Calculated properties

Formula; Symmetry; System; Method; Remark; Result
LiZrSe2; P-3m1, no. 164; r2SCAN structure; r2SCAN + Boltzmann transport with a constant mean free path; "this method missed its lab check; the lattice has imaginary phonons at 295 K in one or more functionals; so anisotropic that a polycrystal's value can lie far from the mean"; "low-field Hall coefficient R0 for H ∥ a at T = 295 K -2.12 ×10⁻¹⁰ m³/C; ordinary Hall coefficient R0 in the low-field limit (T = 295 K, H ∥ c, negative for electrons) -3.89 ×10⁻¹⁰ m³/C; direction-averaged ordinary low-field Hall coefficient RH at 295 K (negative for electrons) -2.71 ×10⁻¹⁰ m³/C"
LaCu2Si2; I4/mmm, no. 139; r2SCAN structure; LAK + Boltzmann transport with a constant relaxation time; the same calculation in r2SCAN missed its lab check on Hall coefficients for a constant mean free path; "low-field Hall coefficient R0 for H ∥ a at T = 295 K 3.16 ×10⁻¹⁰ m³/C; ordinary Hall coefficient R0 in the low-field limit (T = 295 K, H ∥ c, negative for electrons) 1.08 ×10⁻¹⁰ m³/C; direction-averaged ordinary low-field Hall coefficient RH at 295 K (negative for electrons) 2.47 ×10⁻¹⁰ m³/C"
Hf3Au2Al; Fd-3m; r2SCAN structure; PBEsol + Boltzmann transport with a constant relaxation time; the same calculation in r2SCAN missed its lab check on Hall coefficients for a constant mean free path; low-field Hall coefficient R0 at T = 295 K 12.1 ×10⁻¹⁰ m³/C
Li2In; Cmcm, no. 63; r2SCAN structure, axes c < a < b; HSE06 + Boltzmann transport with a constant mean free path; the same calculation in r2SCAN missed its lab check; "low-field Hall coefficient R0 for H ∥ a at T = 295 K 3.34 ×10⁻¹⁰ m³/C; weak-field ordinary Hall coefficient at 295 K with the magnetic field along the b axis 2.06 ×10⁻¹⁰ m³/C; ordinary Hall coefficient R0 in the low-field limit (T = 295 K, H ∥ c, negative for electrons) 2.44 ×10⁻¹⁰ m³/C; direction-averaged ordinary low-field Hall coefficient RH at 295 K (negative for electrons) 2.61 ×10⁻¹⁰ m³/C"
BaAu; Pnma, no. 62; r2SCAN structure, axes b < c < a; PBEsol + Boltzmann transport with a constant mean free path; "the same calculation in r2SCAN missed its lab check; the mean Hall coefficient's sign depends on the scattering that is assumed"; "low-field Hall coefficient R0 for H ∥ a at T = 295 K -2.26 ×10⁻¹⁰ m³/C; weak-field ordinary Hall coefficient at 295 K with the magnetic field along the b axis -3.93 ×10⁻¹⁰ m³/C; ordinary Hall coefficient R0 in the low-field limit (T = 295 K, H ∥ c, negative for electrons) 2.16 ×10⁻¹⁰ m³/C; direction-averaged ordinary low-field Hall coefficient RH at 295 K (negative for electrons) -1.34 ×10⁻¹⁰ m³/C"
Re3B; Cmcm, no. 63; r2SCAN structure, axes a < c < b; HSE06 + Boltzmann transport with a constant relaxation time; "the same calculation in r2SCAN missed its lab check on Hall coefficients for a constant mean free path; so anisotropic that a polycrystal's value can lie far from the mean"; "low-field Hall coefficient R0 for H ∥ a at T = 295 K -1.86 ×10⁻¹⁰ m³/C; weak-field ordinary Hall coefficient at 295 K with the magnetic field along the b axis -0.615 ×10⁻¹⁰ m³/C; ordinary Hall coefficient R0 in the low-field limit (T = 295 K, H ∥ c, negative for electrons) -0.814 ×10⁻¹⁰ m³/C; direction-averaged ordinary low-field Hall coefficient RH at 295 K (negative for electrons) -1.10 ×10⁻¹⁰ m³/C"
YAgSb2; P4/nmm, no. 129; r2SCAN structure; LAK + Boltzmann transport with a constant relaxation time; "the same calculation in r2SCAN missed its lab check on Hall coefficients for a constant mean free path; a component's sign depends on the scattering that is assumed; may not be converged; so anisotropic that a polycrystal's value can lie far from the mean"; "low-field Hall coefficient R0 for H ∥ a at T = 295 K -17.5 ×10⁻¹⁰ m³/C; ordinary Hall coefficient R0 in the low-field limit (T = 295 K, H ∥ c, negative for electrons) -0.956 ×10⁻¹⁰ m³/C; direction-averaged ordinary low-field Hall coefficient RH at 295 K (negative for electrons) -12.0 ×10⁻¹⁰ m³/C"
CsCl-type YMg; -; r2SCAN structure; r2SCAN with spin–orbit coupling + Boltzmann transport with a constant relaxation time; "the same calculation in r2SCAN missed its lab check on Hall coefficients for a constant mean free path; the mean Hall coefficient's sign depends on the scattering that is assumed"; low-field Hall coefficient R0 at T = 295 K 0.476 ×10⁻¹⁰ m³/C
Pd3Tl2Se2; R-3m; r2SCAN structure; r2SCAN with spin–orbit coupling + Boltzmann transport with a constant mean free path; the same calculation in r2SCAN missed its lab check; "low-field Hall coefficient R0 for H ∥ a at T = 295 K 0.374 ×10⁻¹⁰ m³/C; ordinary Hall coefficient R0 in the low-field limit (T = 295 K, H ∥ c, negative for electrons) -5.03 ×10⁻¹⁰ m³/C; direction-averaged ordinary low-field Hall coefficient RH at 295 K (negative for electrons) -1.43 ×10⁻¹⁰ m³/C"
Ca2Pd2Ga; C2/c, no. 15; r2SCAN structure, axes b < c < a; HSE06 + Boltzmann transport with a constant relaxation time; "the same calculation in r2SCAN missed its lab check on Hall coefficients for a constant mean free path; the mean Hall coefficient's sign depends on the scattering that is assumed; so anisotropic that a polycrystal's value can lie far from the mean"; direction-averaged ordinary low-field Hall coefficient RH at 295 K (negative for electrons) -2.11 ×10⁻¹⁰ m³/C
ScPt2Si; Cmcm, no. 63; r2SCAN structure, axes a < c < b; HSE06 + Boltzmann transport with a constant relaxation time; "the same calculation in r2SCAN missed its lab check on Hall coefficients for a constant mean free path; a component's sign depends on the scattering that is assumed; so anisotropic that a polycrystal's value can lie far from the mean"; "low-field Hall coefficient R0 for H ∥ a at T = 295 K -1.96 ×10⁻¹⁰ m³/C; weak-field ordinary Hall coefficient at 295 K with the magnetic field along the b axis 2.17 ×10⁻¹⁰ m³/C; ordinary Hall coefficient R0 in the low-field limit (T = 295 K, H ∥ c, negative for electrons) 1.65 ×10⁻¹⁰ m³/C; direction-averaged ordinary low-field Hall coefficient RH at 295 K (negative for electrons) 0.622 ×10⁻¹⁰ m³/C"
alpha-nickel diarsenide; -; r2SCAN structure, axes a < b < c; PBEsol + Boltzmann transport with a constant relaxation time; "the same calculation in r2SCAN missed its lab check on Hall coefficients for a constant mean free path; a component's sign depends on the scattering that is assumed"; "low-field Hall coefficient R0 for H ∥ a at T = 295 K -14.4 ×10⁻¹⁰ m³/C; weak-field ordinary Hall coefficient at 295 K with the magnetic field along the b axis -7.00 ×10⁻¹⁰ m³/C; ordinary Hall coefficient R0 in the low-field limit (T = 295 K, H ∥ c, negative for electrons) -6.26 ×10⁻¹⁰ m³/C; direction-averaged ordinary low-field Hall coefficient RH at 295 K (negative for electrons) -9.23 ×10⁻¹⁰ m³/C"